Simulation summary

Crystal, Symmetry, Functional, Result
Pu, "P2_1/m, No. 11", DFT (r2SCAN), maximum spin moment within an atomic sphere 4.97 μB
AlPd14V, "P4/mmm, No. 123", DFT (r2SCAN), saturation magnetic polarisation J_s 0.047 T; spin polarization P at the Fermi energy 29 %